cubic Cr2CuO4, neutral copper antisite on the chromium site, 28-atom cell; r2SCAN (remark: doubtful); mean outward relaxation of the nearest neighbours around the defect 0.077 Å; maximum host-atom displacement 0.104 Å
AlGaAsSb in No. 25, (100) surface, 6.3 Å film; PBEsol; theoretical energy band gap 0.00 eV
HfSc2Mg in No. 123, neutral vacant scandium site, 48-atom cell, from the pure elements; optB88-vdW (remark: doubtful: it includes the strain energy of another functional's geometry); ΔE_f 1.84 eV
KNi2Sb2P2 in Immm, (100) surface, 9.4 Å film; r2SCAN; E_surf 0.85 J/m^2
Sr2GeSe4 in No. 40, iodine-on-selenium substitution (3-fold site), 1 in 16; PET-OMat-S (machine-learned potential); substitution energy 0.27 eV
Zn2SrF6 in No. 162, (11-20) surface, 8.0 Å film; HSE06; ionization potential 9.34 eV
InSiTe3 in No. 162, gold-on-tellurium substitution, 1 in 18; LDA; theoretical electronic gap between occupied and empty levels 0.000 eV
stannite Cu2CdSnS4 in I-42m, Pd substituting for Cu, 1 in 8; HSE12s (remark: doubtful); cell spin magnetic moment 1 μB; maximum local spin moment 0.509 μB
Zr2Nb2BiSb in Cmcm; r2SCAN; mean atomic volume 21.8 Å³/atom
B2 CoFe in Pm-3m, neutral Fe-on-Co antisite, 32-atom cell; PBEsol; DOS near E_F (about ±0.4 eV) 0.843 states/eV per atom; electron spin polarization in an energy window around E_F -62.07 %; cell spin magnetic moment 71.59 μB; maximum local spin moment 2.701 μB
Au2Co4Mn2N in No. 139; PBEsol; total magnetic moment per atom 1.16 μB/atom
β-MoGe2; rVV10; DOS near E_F (about ±0.4 eV) 0.252 states/eV per atom
Zr3S5Se in No. 1, bromine-on-selenium substitution, 1 in 4; r2SCAN+D3(BJ) (remark: doubtful); substitution energy -0.44 eV
ZnCuBa4 in No. 123, (110) surface, 11.3 Å film; mBEEF; work function φ 2.43 eV
YK3B2O6 in No. 58; HSE06; theoretical largest gap near E_F 4.790 eV; theoretical electronic gap between occupied and empty levels 4.790 eV
Ga2AgSc8 in No. 12; PBEsol; compression modulus 67 GPa
Co16Al15W in Fm-3m; PBEsol; DOS near E_F (about ±0.4 eV) 0.595 states/eV per atom; electron spin polarization in an energy window around E_F 16.06 %; maximum local spin moment 0.231 μB
RhNi in I41/amd, (100) surface, 7.2 Å film; HSEsol (remark: doubtful: the cells may be in different spin or electronic states, so their differences needn't come from the stated change); work function φ 5.24 eV
Cu2Mg in No. 194, (10-10) surface, 4.3 Å film; r2SCAN+D3(BJ)-ATM; work function φ 3.75 eV
Ag5Pd4 in No. 12, copper-on-palladium substitution (next to 8 Ag and 4 Pd), 1 in 16; HSE06 (remark: doubtful: it includes the strain energy of another functional's geometry); substitution energy 0.16 eV
MnPt7Si2 in I4/mmm, (100) surface, 5.9 Å film; HSE12s (remark: not the ground state); DOS near E_F (about ±0.2 eV) 0.328 states/eV per atom; electron spin polarization in an energy window around E_F -4.44 %; maximum local spin moment 4.625 μB
ZnCuBa2 in No. 194, (10-10) surface, 7.7 Å film; HSE06; theoretical energy band gap 0.00 eV
CuPdBaSb2 in No. 129; PBEsol; mean atomic volume 23.3 Å³/atom
Au5Sc in No. 12, (010) surface, 6.1 Å film; PBEsol; mean nearest-neighbor separation 2.828 Å; distance between the top and bottom atomic planes of the slab 4.010 Å; min. internuclear distance 2.809 Å